Computed values

| Compound | Symmetry | Theory | ε2^inter(0.5 eV) | ε2^inter(0.75 eV) | ε2^inter(1 eV) | ε2^inter(1.25 eV) | ε2^inter(1.5 eV) | ε2^inter(2 eV) |
|---|---|---|---|---|---|---|---|---|
| tetragonal CaZrRh2 | No. 123 | r2SCAN meta-GGA | 79 | 54 | 35 | 21 | 17 | 12 |
| monoclinic BiRe2O6 | No. 15 | r2SCAN meta-GGA | 13 | 15 | 14 | 11 | 11 | 5.0 |